At the HSE06 level, Pb2CsFrF6 (space group Fm-3m, cubic) (remark: doubtful: it includes the strain energy of another functional's geometry) shows an enthalpy of mixing ΔH_mix from the Pm-3m end members FrPbF3 and CsPbF3 of 0.120 meV atom⁻¹.